DFT results

[r²SCAN] S substituting for Co at the coincidence interface of Si-terminated CoSi2(111) with N-terminated WC-type TaN(0001), substituting on the most open Co site, one solute atom per 0.86 nm², matched at 7:12 surface cells, rotated by 10.9°, TaN strained by -2.2% and -2.2% (remark: not checked against measurements; an idealized interface, with no sites tried inside the TaN; a lower structure may exist; the clean interface may be only metastable): energy of the segregated solute minus that of the solute on a substitutional site in bulk CoSi₂ = -0.42 eV
[RPBE] Mn in place of Co at the Σ3 (112)[11̄0] symmetric tilt boundary of CaF2-structure CoSi₂, solute coverage of one atom per 1.04 nm² (remark: not checked against measurements): energy change on moving the solute from a substitutional site in bulk CoSi₂ to the most stable segregation site = -0.61 eV